First-principles data

| Compound | Space group | Method | Remark | Result |
|---|---|---|---|---|
| UPCl10 | P-1 | r2SCAN+rVV10 | - | μ_0M 0.035 T |
| NaCaHoBr6 | P-31c | r2SCAN+rVV10 | 4f levels left out | E_above_hull 0.0 meV per atom; calculated density 4.13 g cm⁻³ |
| Y3Mg3Pd2Cu | P-62m | r2SCAN meta-GGA | - | average volume of yttrium atoms by Bader partitioning 17.6 Å^3; average volume of magnesium atoms by Bader partitioning 8.7 Å^3; average volume of palladium atoms by Bader partitioning 37.7 Å^3; average volume of copper atoms by Bader partitioning 39.1 Å^3 |
| BaPdAgSn2 | P4/nmm | r2SCAN meta-GGA | metallic, and in good metals electrons carry most of the heat | bulk/shear modulus ratio 2.63; compressional wave velocity 3.59 km s⁻¹; transverse wave speed c_T 1.80 km s⁻¹; mean acoustic wave velocity 2.02 km s⁻¹; characteristic Debye temperature Θ 205 K; minimal lattice thermal conductivity (k_min) 0.46 W/mK |
| YBi7Ti6O24 | P1 | r2SCAN shifted to the HSE06 gap | - | photon energy hν at the 1 per micron onset of direct absorption 4.29 eV; calculated absorption onset relative to the band gap 0.64 eV; photon energy hν at the 10 per micron onset of direct absorption 4.64 eV; direct absorption coefficient at 589 nm 0.00 per μm; η_max of an ideal 0.5 μm thick solar cell (direct transitions only) 0.0 % |
| YZn2Al3 | C2/m | r2SCAN meta-GGA | - | average volume of yttrium atoms by Bader partitioning 16.1 Å^3; average volume of zinc atoms by Bader partitioning 20.5 Å^3; average volume of aluminum atoms by Bader partitioning 16.6 Å^3 |
| LiTb5Sn3 | P63/mcm | r2SCAN meta-GGA | - | occupation n_5d per Tb atom 2.2; mean energy of the filled terbium 5d states measured from the Fermi level -1.72 eV; occupation n_5s per Sn atom 1.3; mean energy of the filled tin 5s states measured from the Fermi level -7.54 eV; occupation n_5p per Sn atom 3.1; mean energy of the filled tin 5p states measured from the Fermi level -2.20 eV |
| GdTmH2Cl4 | P-6m2 | r2SCAN+rVV10 | - | net magnetic moment excluding Tm 4f moments 0.00 μB per formula unit |
| C24H24MnN2O8 | P-1 | HSE06 hybrid DFT | - | calculated band-gap energy 2.61 eV |
| Rb2Nb3Cl9 | C2/m | r2SCAN+rVV10 | - | electron effective mass at 14° from the normal to the bc plane 14 m_e; electron effective mass in a direction tilted 14 degrees from the c axis 24 m_e; b-axis electron effective mass 29 m_e |
| Ti3AuC | P21/m | r2SCAN meta-GGA | - | V_zz(C) -0.40 ×10²¹ V/m²; (V_xx − V_yy)/V_zz at the C site 0.76 |
| Fe2Co5Si | Pbam | r2SCAN meta-GGA | - | magnetic moment 1.65 Bohr magnetons per atom |
| CoSn4 | I41/acd | r2SCAN meta-GGA | - | average volume per atom 22.3 Å³ per atom |
| Hf3Al4C6 | R-3m | r2SCAN meta-GGA | - | interband ε_2 at 3 eV 6.4; interband ε_2 at 5 eV 6.2 |
| LaYSbO2 | I4mm | r2SCAN meta-GGA | - | average volume of lanthanum atoms by Bader partitioning 20.4 Å^3; average volume of yttrium atoms by Bader partitioning 14.6 Å^3; average volume of antimony atoms by Bader partitioning 44.6 Å^3; average volume of oxygen atoms by Bader partitioning 13.5 Å^3 |
| YMg2Pt | Cmcm | r2SCAN meta-GGA | - | Y 4d PDOS at E_F (states/eV/Y atom) 0.95; Pt 5d PDOS at E_F (states/eV/Pt atom) 0.15 |
| GdMgZn2 | Fm-3m | r2SCAN meta-GGA | - | average volume of gadolinium atoms by Bader partitioning 19.1 Å^3; average volume of magnesium atoms by Bader partitioning 6.9 Å^3; average volume of zinc atoms by Bader partitioning 26.8 Å^3 |
| ScHf2Zr3 | P-62m | r2SCAN meta-GGA | - | real permittivity ε′ at 633 nm 4.4; Im(ε) at 633 nm 32 |
| Ni21InB20 | Pm-3m | r2SCAN meta-GGA | - | V_zz(In) 0.00 ×10²¹ V/m² |
| Ca2YZn2 | P4/mbm | r2SCAN meta-GGA | - | average volume of calcium atoms by Bader partitioning 16.7 Å^3; average volume of yttrium atoms by Bader partitioning 31.8 Å^3; average volume of zinc atoms by Bader partitioning 35.8 Å^3 |
| Ca3GaP3 | Pnma | r2SCAN meta-GGA | - | shortest Ga–P bond length 2.42 Å; shortest Ca–P bond length 2.82 Å |
| LiCu2F4 | P21/m | r2SCAN meta-GGA | - | conduction-band effective mass 9.10 m_e |
| Ca2TiO4 | P21/c | HSE06 hybrid DFT | - | calculated minimum direct band gap 6.02 eV; calculated band-gap energy (incl. SOC) 5.96 eV |
| SrPdPtGa5 | Imm2 | r2SCAN meta-GGA | - | C11 127 GPa; C12 63.5 GPa; C13 39.0 GPa; C22 134 GPa; C23 63.4 GPa; C33 148 GPa |
| Th4Si2AsSe | I4/mmm | r2SCAN+rVV10 | - | shortest Th–As bond length 2.96 Å; shortest Th–Se bond length 3.00 Å; shortest Th–Si bond length 3.00 Å |
| RbFeNbSe3 | P21/m | r2SCAN meta-GGA | - | magnetic moment 0.00 Bohr magnetons per atom |
| Nb2AuN | Cmcm | r2SCAN meta-GGA | - | optical reflectivity R at 450 nm 53 %; optical reflectivity R at 550 nm 58 %; optical reflectivity R at 633 nm 59 %; optical reflectivity R at 650 nm 59 % |
| Rb4MnPu3S8 | R-3m | r2SCAN+rVV10 | - | magnetic moment 0.56 Bohr magnetons per atom |
| C6H8CoO4 | C2/c | r2SCAN+rVV10 | - | μ_0M 0.21 T |
| C14H12InN5O8 | Aea2 | r2SCAN+rVV10 | - | ΔE_f -0.42 eV atom⁻¹ |
| Ca2Os2I | P63/mmc | r2SCAN+rVV10 | - | electronic density of states N(E_F) with SO coupling 0.22 per eV per atom |
| ZrIrSn | P-62m | r2SCAN meta-GGA | - | real permittivity ε′ at 633 nm 17; Im(ε) at 633 nm 19 |